We ran HSE06 on Cu2 La1 Si1 (space group R-3m, #166) and found that its lowest optical phonon frequency at Γ (imaginary shown as negative) is 111.1 cm⁻¹.

We ran r2SCAN on Ga1 Si1 Sr1 Zn2 (space group I4mm, #107) (+0.8% [100] uniaxial strain) and found that its lowest optical phonon frequency at Γ (imaginary shown as negative) is 80.06 cm⁻¹.

We ran HSE06 on C1 Pt1 V2 (space group R3m, #160) and found that its lowest optical phonon frequency at Γ (imaginary shown as negative) is 119.9 cm⁻¹.

We ran PET-OMAD-S (machine-learned potential) on Ba5 S1 Se1 Te3 (space group Cm, #8) ([001], [010] shear strain component = +3.6%) and found that its lowest optical phonon frequency at Γ (imaginary shown as negative) is 43.76 cm⁻¹.

We ran PBEsol on Ga1 In4 P1 Sb4 (space group R3m, #160) and found that its lowest optical phonon frequency at Γ (imaginary shown as negative) is 26.01 cm⁻¹.

When P2 S1 Se3 Zr4 (space group Pm, #6) (-2.25% [100] uniaxial strain) is calculated with r2SCAN+D3(BJ), the lowest optical phonon frequency at Γ (imaginary shown as negative) is 90.64 cm⁻¹.

We ran PBEsol on In1 Sb1 Sn1 (space group P6<sub>3</sub>mc, #186) (-1.2% [0001] uniaxial strain) and found that its lowest optical phonon frequency at Γ (imaginary shown as negative) is 50.53 cm⁻¹.

When Al6 Cu2 Pt3 Rh1 (space group I4mm, #107) ((001) biaxial strain, ε = +1%) is calculated with PET-OMat-S (machine-learned potential), the lowest optical phonon frequency at Γ (imaginary shown as negative) is 31.60 cm⁻¹.

When Mo3Ni2 (space group C2/m) is calculated with r2SCAN, the lowest optical phonon frequency at Γ (imaginary shown as negative) is 130.4 cm⁻¹.

We ran PBEsol on Sr1 Y1 Zn4 (space group Immm, #71) and found that its lowest optical phonon frequency at Γ (imaginary shown as negative) is -41.73 cm⁻¹.

We ran LDA on Hf1 Ni1 Ru1 Si2 (space group I-4m2, #119) and found that its lowest optical phonon frequency at Γ (imaginary shown as negative) is 117.7 cm⁻¹.

We ran r2SCAN on Co1 Mo3 Rh2 (space group P-6m2, #187) (at 2 gigapascals) and found that its lowest optical phonon frequency at Γ (imaginary shown as negative) is 67.30 cm⁻¹.